{"formula": "NiFe intermetallic", "case": "(110)-oriented film, about 9 Å thick ({100} on the underlying cubic axes)", "xc": "PBE", "workfunction [eV]": 4.54}
{"formula": "L12 ScIr3 (111)", "case": "6.7 Å film", "xc": "r2SCAN", "workfunction [eV]": 4.60}
{"formula": "AgAl3", "case": "(11-20) film, about 10 Å thick, with Mg for the outermost Ag", "xc": "PBEsol", "workfunction [eV]": 3.80}
{"formula": "B2 CoFe (110)", "case": "9.9 Å film", "xc": "PBE", "workfunction [eV]": 4.57}
{"formula": "SnBi intermetallic", "case": "(100)-oriented film, about 9 Å thick, with Pb for the outermost Sn", "xc": "PBE", "workfunction [eV]": 3.95}
{"formula": "ε-FeSi (001)", "case": "6.6 Å film", "xc": "PBEsol", "remark": "doubtful", "workfunction [eV]": 4.57}
{"formula": "rock-salt ScP (001)", "case": "13.3 Å film", "xc": "BLYP", "workfunction [eV]": 4.13}
{"formula": "niobium molybdenum selenide NbMoSe4", "sg": "Cm", "case": "nanosheet, 2 layers", "xc": "r2SCAN+D3(BJ)", "workfunction [eV]": 5.70}
{"formula": "ThCr2Si2-type ScCo2Si2 (100)", "case": "3.7 Å film", "xc": "PBEsol", "workfunction [eV]": 4.52}
{"formula": "tantalum niobium tungsten sulfide TaNbW2S8", "case": "nanosheet", "xc": "PBE", "workfunction [eV]": 5.88}
{"formula": "L12 AuCu3 (111)", "case": "8.6 Å film", "xc": "rSCAN", "workfunction [eV]": 5.00}
{"formula": "LaYC2I2", "sg": "Cm", "case": "nanosheet, 1 layer", "xc": "PBE+D3(BJ)", "remark": "doubtful", "workfunction [eV]": 4.48}
{"formula": "titanium niobium silicide TiNbSi4", "sg": "F222", "case": "(110) surface, 8.3 Å film", "xc": "PBEsol", "workfunction [eV]": 4.27}
{"formula": "anti-CdI2-type Ti2O (10-10)", "case": "7.7 Å film", "xc": "LDA", "workfunction [eV]": 3.36}
{"formula": "NiAs-type VP (10-10)", "sg": "P6_3/mmc", "case": "8.0 Å film", "xc": "WC", "workfunction [eV]": 4.81}
{"formula": "magnesium silver nitride MgAgN", "sg": "Pnma", "case": "(010) surface, 7.1 Å film", "xc": "vdW-DF-C09", "remark": "doubtful", "workfunction [eV]": 4.10}